First-principles data

TPSS predicts that Ta2Co (space group I4/mcm, tetragonal) has a DOS within ~0.2 eV of E_F of 0.835 states/eV per atom.
HSE06+D3(BJ) gives Sc2Si (space group P-3m1, trigonal) a DOS within ~0.2 eV of E_F of 0.691 states/eV per atom and a Fermi-surface average of v_F of 2.453 10⁵ m/s.
DFT-r2SCAN gives NiSn2 (space group Fm-3m, cubic) a DOS within ~0.2 eV of E_F of 0.371 states/eV per atom, a Fermi-surface average of v_F of 8.619 10⁵ m/s, a ħω_p (directional average) of 6.270 eV and an orientation-averaged ρλ product of 11.93 10⁻¹⁶ Ω m².
r2SCAN+D4 gives CuPt-ordered GaAs0.5Sb0.5 (space group R3m, rhombohedral) a DOS within ~0.2 eV of E_F of 0.016 states/eV per atom.
DFT-HSE06 gives ScAgCuGa (space group F-43m, cubic) a DOS within ~0.2 eV of E_F of 0.276 states/eV per atom, a Fermi-surface average of v_F of 7.520 10⁵ m/s, a polycrystalline shear modulus in the Voigt-Reuss-Hill approximation of 28.29 GPa, a Young's modulus (Voigt–Reuss–Hill average) of 77.65 GPa, a stiffness matrix element C11 of 116.7 GPa and a stiffness matrix element C12 of 93.89 GPa.
GAM gives YPt3Ge (space group P4mm, tetragonal) a DOS within ~0.2 eV of E_F of 0.359 states/eV per atom.
DFT-r2SCAN gives MgTi2Au3 (space group P4/mmm, tetragonal) a DOS within ~0.2 eV of E_F of 0.652 states/eV per atom, a spin polarization near E_F of 21.26 % and a maximum site-projected spin moment of 0.904 μ_B.
r2SCAN+rVV10 gives SnSTe (space group C2/m, monoclinic) (+1.6% equibiaxial strain in (100)) a DOS within ~0.2 eV of E_F of 0.150 states/eV per atom, a strain-induced change in total energy of 4.538 meV per atom and an average in-plane normal stress (+ tensile, − compressive) of 1.573 GPa.
r2SCAN+SOC predicts that Ta2ZrAsP2 (space group Amm2, orthorhombic) has a DOS within ~0.2 eV of E_F of 0.676 states/eV per atom.
OFR2 predicts that Nb5Zn (space group P-62m) has a DOS within ~0.2 eV of E_F of 1.268 states/eV per atom.
DFT-HSE06 predicts that LiNi2P2 (space group I4/mmm, tetragonal) (+1.5% equibiaxial strain in (001)) has a DOS within ~0.2 eV of E_F of 0.354 states/eV per atom, a strain-induced change in total energy of 3.424 meV per atom and an average in-plane normal stress (+ tensile, − compressive) of 2.853 GPa.
r2SCAN+rVV10 predicts that TiNiPd2 (space group P4/mmm) (at 6 GPa) has a DOS within ~0.2 eV of E_F of 0.396 states/eV per atom and a Fermi-surface average of v_F of 2.442 10⁵ m/s.
DFT-HSE06 predicts that ScRhCuAl (space group F-43m, cubic) has a DOS within ~0.2 eV of E_F of 0.440 states/eV per atom, a Fermi-surface average of v_F of 6.730 10⁵ m/s, a polycrystalline shear modulus in the Voigt-Reuss-Hill approximation of 48.93 GPa, a Young's modulus (Voigt–Reuss–Hill average) of 131.2 GPa, a stiffness matrix element C11 of 182.2 GPa and a stiffness matrix element C12 of 115.2 GPa.
DFT-HSE06 gives Au2Si (space group Fm-3m, cubic) a DOS within ~0.2 eV of E_F of 0.309 states/eV per atom and a Fermi-surface average of v_F of 13.65 10⁵ m/s.
DFT-r2SCAN predicts that Mg2AuAg (space group Fm-3m) has a DOS within ~0.2 eV of E_F of 0.262 states/eV per atom, a Fermi-surface average of v_F of 13.12 10⁵ m/s, a ħω_p (directional average) of 8.335 eV and an orientation-averaged ρλ product of 9.651 10⁻¹⁶ Ω m².
r2SCAN+SOC predicts that PtRh (space group P-6m2) has a DOS within ~0.2 eV of E_F of 1.842 states/eV per atom.
DFT-HSE06 predicts that RuRhCdSn (space group F-43m, cubic) has a DOS within ~0.2 eV of E_F of 0.253 states/eV per atom, a Fermi-surface average of v_F of 9.130 10⁵ m/s, a polycrystalline shear modulus in the Voigt-Reuss-Hill approximation of 88.27 GPa, a Young's modulus (Voigt–Reuss–Hill average) of 228.5 GPa, a stiffness matrix element C11 of 284.6 GPa and a stiffness matrix element C12 of 135.5 GPa.
MN15-L predicts that LaNiO2 (space group P4/mmm) (-3% biaxial strain in the (100) plane, other dimensions held) has a DOS within ~0.2 eV of E_F of 0.151 states/eV per atom, a Fermi-surface average of v_F of 5.606 10⁵ m/s, a spin polarization near E_F of -31.28 % and a maximum site-projected spin moment of 1.041 μ_B.
OFR2 gives VTa (space group Cmmm, orthorhombic) (keeping the VMo lattice) a DOS within ~0.2 eV of E_F of 1.512 states/eV per atom, a Fermi-surface average of v_F of 4.362 10⁵ m/s, a ħω_p (directional average) of 8.390 eV and an orientation-averaged ρλ product of 3.750 10⁻¹⁶ Ω m².
DFT (LDA) gives V2GaC MAX phase a DOS within ~0.2 eV of E_F of 0.551 states/eV per atom.
WC gives AgGa2Ge (space group P4/mmm, tetragonal) a DOS within ~0.2 eV of E_F of 0.352 states/eV per atom.
r2SCAN-L predicts that CoPtCu (space group P4/nmm) has a DOS within ~0.2 eV of E_F of 0.761 states/eV per atom, a spin polarization near E_F of -54.07 % and a maximum site-projected spin moment of 1.894 μ_B.
BEEF-vdW gives Sc4SnC2Sb (space group P-6m2) a DOS within ~0.2 eV of E_F of 0.380 states/eV per atom.
DFT-PBEsol gives TaNi2Si2 (space group I4/mmm, tetragonal) a DOS within ~0.2 eV of E_F of 0.498 states/eV per atom.
AM05 predicts that LaSbAs (space group P-6m2, hexagonal) has a DOS within ~0.2 eV of E_F of 0.622 states/eV per atom.
DFT (LDA) predicts that η-Ti3N2 (space group R-3m, rhombohedral) (at a pressure of 20 GPa) has a DOS within ~0.2 eV of E_F of 0.476 states/eV per atom.
DFT-HSE06 gives Ga3BSb4 (space group R3m, rhombohedral) a DOS within ~0.2 eV of E_F of 0.021 states/eV per atom.
OFR2 gives TiVB4 (space group P6/mmm, hexagonal) a DOS within ~0.2 eV of E_F of 0.321 states/eV per atom.
rVV10 gives SnPtS2Se2 (space group P-3m1, trigonal) (+2% equibiaxial strain in (0001)) a DOS within ~0.2 eV of E_F of 0.178 states/eV per atom, a strain-induced change in total energy of 6.715 meV per atom and an average in-plane normal stress (+ tensile, − compressive) of 2.331 GPa.
SOGGA gives PdPt3Te4 (space group C2/m) a DOS within ~0.2 eV of E_F of 0.534 states/eV per atom.
DFT (LDA) predicts that Rb2NaHgF6 (space group Fm-3m, cubic) (remark: doubtful: the average over energy may be far from the value at the Fermi level itself, and can even change the other way) has a DOS within ~0.2 eV of E_F of 0.812 states/eV per atom.
DFT-HSE06 predicts that Ru3Ir (space group P-6m2) has a DOS within ~0.2 eV of E_F of 0.629 states/eV per atom and a Fermi-surface average of v_F of 7.260 10⁵ m/s.